Simulation summary

the gas-phase oxidative addition Pt(CH3)2(cod) + HBr → PtH(CH3)2(cod)Br, cod: 1,5-cyclooctadiene / ωB97X-D3(BJ) / Hirshfeld charge of Pt in the first reactant: 0.36 e / Br–H bond length (reacting bond, second reactant): 1.42 Å / BO_Mayer(Br–H) of the reacting bond in reactant 2: 0.99 / Hirshfeld partial charge on the Br atom of the second reactant: -0.10 e
breaking of the Ga-O bond in a cluster model of Ga2O3, Ga(OH)F(H2O)-OGa(OH)2(H2O), on reaction with H3PO4 in the aqueous phase, plus 3 explicit H2O, etchant conc. 1 M, route beginning with attachment of the incoming group to the metal / ωB97M-V/C-PCM//B3LYP-D4 (remark: this method missed its lab check; the metal has fewer neighbors than in many solids, so may react far more easily than its film; the metal may hold too few waters; ωB97M-V's barriers on metals are below measured ones; forms with a further bridge, which can be much lower, were left out) / overall free-energy barrier ΔG‡ (25 °C, largest climb from the reactants or any earlier minimum): 65.4 kJ mol⁻¹ / log₁₀(k_TST/s⁻¹) per bond (25 °C, [etchant] = 1 M): 1.3